NbTaAl₂O₈ [Immm] was studied in r2SCAN (remark: doubtful: the cell and its end members may not have kept one structure), where its mixing energy relative to AlNbO₄ and AlTaO₄ in the Cmmm structure equals 0.157 meV atom⁻¹.